tellurium trioxide (TeO3) [P6_322, no. 182] | DFT (r2SCAN) | single-axis rms displacement u_rms (Te, 298 K) 0.047 Å | single-axis rms displacement u_rms (O, 298 K) 0.070 Å
CdIn4P4S [R3m, no. 160] | r²SCAN+rVV10 | single-axis rms displacement u_rms (Cd, 298 K) 0.127 Å | single-axis rms displacement u_rms (In, 298 K) 0.107 Å | single-axis rms displacement u_rms (P, 298 K) 0.102 Å | single-axis rms displacement u_rms (S, 298 K) 0.111 Å